Calculated properties

We ran r²SCAN+D3(BJ) on a two-dimensional structure of boron monoselenide in R-3m, #166 (layer number N = 1) and found that its average nearest-neighbour interatomic distance is 1.886 Å, its thickness t measured between outermost atomic centres is 3.522 Å and its lattice constant a is 3.252 Å.
We ran r2SCAN on a (10-10)-oriented ZrNiAl surface in P-62m, #189 (17.8 Å thick layer) and found that its average nearest-neighbour interatomic distance is 2.548 Å, its vertical distance between the film's topmost and bottommost nuclei is 16.41 Å and its shortest interatomic distance is 2.424 Å.
We ran r2SCAN on a (010)-oriented Pd5Au4Ag2 surface in P-1, #2 (4.8 Å thick layer) and found that its average nearest-neighbour interatomic distance is 2.713 Å, its vertical distance between the film's topmost and bottommost nuclei is 4.025 Å and its shortest interatomic distance is 2.635 Å.
We ran r2SCAN on a (001)-oriented TiNb surface in P4/nmm, #129 (19.3 Å thick layer) and found that its average nearest-neighbour interatomic distance is 2.801 Å, its vertical distance between the film's topmost and bottommost nuclei is 17.72 Å and its shortest interatomic distance is 2.767 Å.
We ran r2SCAN on the (11-20) surface of CoNi2InSb in P-6m2 (8.2 Å film) and found that its average nearest-neighbour interatomic distance is 2.478 Å, its vertical distance between the film's topmost and bottommost nuclei is 6.660 Å and its shortest interatomic distance is 2.398 Å.
When a (100)-oriented vanadium(II) oxide surface in P4/nmm, #129 (9.8 Å thick layer) is calculated with r2SCAN, the average nearest-neighbour interatomic distance is 1.960 Å, the vertical distance between the film's topmost and bottommost nuclei is 8.852 Å and the shortest interatomic distance is 1.883 Å.
We ran r2SCAN on a (10-10)-oriented Mg3Ir2PtIn3 surface in P-62m, #189 (19.7 Å thick layer) and found that its average nearest-neighbour interatomic distance is 2.704 Å, its vertical distance between the film's topmost and bottommost nuclei is 18.42 Å and its shortest interatomic distance is 2.597 Å.
We ran HSE06 on a (100)-oriented SrCuSF surface in P4/nmm, #129 (17.5 Å thick layer) and found that its average nearest-neighbour interatomic distance is 2.377 Å, its vertical distance between the film's topmost and bottommost nuclei is 16.46 Å and its shortest interatomic distance is 2.238 Å.
When a (001)-oriented NaO2Cl surface in C2/c, #15 (11.4 Å thick layer) is calculated with HSE06, the average nearest-neighbour interatomic distance is 1.764 Å, the vertical distance between the film's topmost and bottommost nuclei is 9.523 Å and the shortest interatomic distance is 1.555 Å.
We ran PBEsol on the (001) surface of PdPS in P213 (11.6 Å film) and found that its average nearest-neighbour interatomic distance is 2.203 Å, its vertical distance between the film's topmost and bottommost nuclei is 9.949 Å and its shortest interatomic distance is 2.107 Å.
When a (001)-oriented ordered Sc0.4In0.2Ga0.4N surface in C2/m, #12 (9.9 Å thick layer) is calculated with r2SCAN, the average nearest-neighbour interatomic distance is 2.025 Å, the vertical distance between the film's topmost and bottommost nuclei is 9.151 Å and the shortest interatomic distance is 1.909 Å.
When a (100)-oriented LaZrSi surface in P4/nmm, #129 (10.6 Å thick layer) is calculated with r2SCAN, the average nearest-neighbour interatomic distance is 2.908 Å, the vertical distance between the film's topmost and bottommost nuclei is 8.742 Å and the shortest interatomic distance is 2.727 Å.
When a (100)-oriented Co3Ni2O8 surface in C2/m, #12 (4.4 Å thick layer) is calculated with r2SCAN, the average nearest-neighbour interatomic distance is 1.826 Å, the vertical distance between the film's topmost and bottommost nuclei is 3.144 Å and the shortest interatomic distance is 1.807 Å.
We ran HSE06 on the (100) surface of Mg2Zn3Te5 in I-4m2 (8.8 Å film) and found that its average nearest-neighbour interatomic distance is 2.649 Å, its vertical distance between the film's topmost and bottommost nuclei is 7.105 Å and its shortest interatomic distance is 2.606 Å.
We ran r2SCAN on a (100)-oriented SrAu5Ga surface in I-4m2, #119 (10.7 Å thick layer) and found that its average nearest-neighbour interatomic distance is 2.753 Å, its vertical distance between the film's topmost and bottommost nuclei is 9.718 Å and its shortest interatomic distance is 2.594 Å.
When the (11-20) surface of CoPt2Pd in R-3m (8.1 Å film) is calculated with PBEsol, the average nearest-neighbour interatomic distance is 2.551 Å, the vertical distance between the film's topmost and bottommost nuclei is 6.827 Å and the shortest interatomic distance is 2.397 Å.